[rev-vdW-DF2] WF4 adsorbed on Si-terminated tetragonal WSi2(112) (remark: some starts fell apart, so it may be short-lived): nearest surface Si distance from adsorbate W = 2.52 Å, nearest surface Si distance from adsorbate F = 1.76 Å, longest W-F bond length in the adsorbate = 2.26 Å